| formula | system | method | remark | result |
|---|---|---|---|---|
| InGaZnO₄ in the amorphous phase | O atom (bonded to 1 In, 1 Ga and 1 Zn; 3.99 Å from the defect) at an O vacancy holding one H (charge -1; as H on metal; the missing O was bonded to 2 Ga and 1 Zn; nearest metals In at 2.0 Å, In at 2.1 Å, In at 2.4 Å, Ga at 2.8 Å and Ga at 3.5 Å) | r2SCAN meta-GGA | not checked against measurements; a learned potential made the glass; it may ionize in a larger cell; metals trap two of the electrons, and in HSE06 such forms are almost never as stable as charge +1; without the cell's charged background, about 0.2 eV higher per unit of positive charge; with the core hole its sign may differ | O 1s binding energy shift in the initial-state approximation, relative to the O mean in the pristine film -0.33 eV; ΔEB(O 1s, initial state) with respect to the same site in the defect-free cell -0.10 eV |
| Ga₂O₃ in the amorphous phase | O atom (bonded to 3 Ga; 2.52 Å from the defect) at an O vacancy (charge +2; the missing O was bonded to 3 Ga; nearest metals Ga at 2.6 Å, Ga at 2.8 Å, Ga at 2.8 Å, Ga at 3.0 Å and Ga at 3.2 Å) | r2SCAN meta-GGA | not checked against measurements; a learned potential made the glass; without the cell's charged background, about 0.2 eV higher per unit of positive charge; with the core hole its sign may differ | O 1s binding energy shift in the initial-state approximation, relative to the O mean in the pristine film 0.36 eV; ΔEB(O 1s, initial state) with respect to the same site in the defect-free cell 0.33 eV |
| Al₂O₃ on the Ga-terminated GaAs(001) surface | model's only O atom bonded to two Al in the amorphous Al2O3 in a stack | PBEsol on HSE06 geometries | atoms' shifts narrowly missed their lab check; one small model of the interface | initial-state contribution to the O 1s binding-energy shift, measured from the mean line inside amorphous Al₂O₃ -1.79 eV |
| In-Ga-Zn oxide (amorphous, 5:1:6 metal atomic ratio) | O atom (bonded to 4 In; 2.74 Å from the defect) at interstitial H (charge -1; as H on metal; nearest metals Zn at 1.7 Å, In at 2.0 Å, In at 2.8 Å, In at 3.0 Å and Zn at 3.1 Å) | r2SCAN meta-GGA | not checked against measurements; a learned potential made the glass; usually not the lowest form at this charge; without the cell's charged background, about 0.2 eV higher per unit of positive charge; with the core hole its sign may differ | O 1s binding energy shift in the initial-state approximation, relative to the O mean in the pristine film 0.50 eV; ΔEB(O 1s, initial state) with respect to the same site in the defect-free cell -0.16 eV |
| In-Ga-Zn oxide (amorphous, 1:3:2 metal atomic ratio) | O atom (bonded to 1 In, 1 Ga and 2 Zn; 2.52 Å from the defect) at an O vacancy holding one H (charge -1; as H on metal; the missing O was bonded to 1 In and 2 Ga; nearest metals Ga at 1.5 Å, Ga at 1.7 Å, In at 2.7 Å, Zn at 3.1 Å and In at 3.5 Å) | r2SCAN meta-GGA | not checked against measurements; a learned potential made the glass; metals trap two of the electrons, and in HSE06 such forms are almost never as stable as charge +1; without the cell's charged background, about 0.2 eV higher per unit of positive charge; with the core hole its sign may differ | O 1s binding energy shift in the initial-state approximation, relative to the O mean in the pristine film 0.16 eV; ΔEB(O 1s, initial state) with respect to the same site in the defect-free cell -0.41 eV |
| In-Ga-Zn oxide (amorphous, 2:2:1 metal atomic ratio) | O atom (bonded to 1 In, 2 Ga and 1 Zn; 2.75 Å from the defect) at interstitial H (charge -1; as H on metal; nearest metals Ga at 1.6 Å, In at 2.7 Å, Zn at 2.8 Å, In at 3.1 Å and Ga at 3.5 Å) | r2SCAN meta-GGA | not checked against measurements; a learned potential made the glass; usually not the lowest form at this charge; includes a lasting rearrangement of the glass; without the cell's charged background, about 0.2 eV higher per unit of positive charge; with the core hole its sign may differ | O 1s binding energy shift in the initial-state approximation, relative to the O mean in the pristine film 0.15 eV; ΔEB(O 1s, initial state) with respect to the same site in the defect-free cell -0.14 eV |
| amorphous oxide of In and Ga in the atomic ratio 3:1 | O atom (bonded to 3 In; 3.09 Å from the defect) at an O vacancy holding two H (charge 0; as two H on metals; the missing O was bonded to 1 In and 2 Ga; nearest metals Ga at 1.8 Å, In at 2.2 Å, Ga at 2.5 Å, Ga at 2.9 Å and Ga at 3.5 Å) | r2SCAN meta-GGA | not checked against measurements; a learned potential made the glass; with the core hole its sign may differ | O 1s binding energy shift in the initial-state approximation, relative to the O mean in the pristine film -0.21 eV; ΔEB(O 1s, initial state) with respect to the same site in the defect-free cell 0.20 eV |
| amorphous In-Zn oxide (In:Zn = 1:3) | O atom (bonded to 2 In and 2 Zn; 3.90 Å from the defect) (the lower in shift of 2 such) at an O vacancy holding one H (charge -1; as H on metal; the missing O was bonded to 1 In and 3 Zn; nearest metals In at 1.4 Å, Zn at 1.8 Å, Zn at 2.1 Å, Zn at 2.7 Å and Zn at 3.3 Å) | r2SCAN meta-GGA | not checked against measurements; a learned potential made the glass; it may ionize in a larger cell; metals trap two of the electrons, and in HSE06 such forms are almost never as stable as charge +1; without the cell's charged background, about 0.2 eV higher per unit of positive charge; with the core hole its sign may differ | O 1s binding energy shift in the initial-state approximation, relative to the O mean in the pristine film -0.04 eV; ΔEB(O 1s, initial state) with respect to the same site in the defect-free cell 0.08 eV |